Within HSE06, a vacant Zr site in ordered Hf0.5Zr0.5O2 (space group Pc, monoclinic) (polar orthorhombic phase, Hf and Zr in alternate (001) planes, charge -3, spin 1/2, about C1 symmetry, nucleus: Zr with 7 O at 2.01 to 2.28 Å, 2.13 Å from the atom with the most spin) (remark: this charge is never the stable one; the isotropic part is numerically unsure by about 3 MHz; the isotropic part lacks core polarization) is found to have a ⁹¹Zr Fermi contact term A_iso of 11.4 MHz. A N substitutional on O in baddeleyite (zirconium(IV) oxide) (charge 0, spin 1/2, on the O site with 3 Zr at a mean 2.09 Å, about C1 symmetry, nucleus: Zr with 6 O at 2.04 to 2.27 Å and 1 N at 2.20 Å, 2.2 Å from the atom with the most spin) was studied in DD-PBE0 on HSE06 geometries (remark: this charge is never the stable one; the isotropic part is numerically unsure by about 3 MHz; the isotropic part lacks core polarization), where its ⁹¹Zr Fermi contact term A_iso equals 9.32 MHz.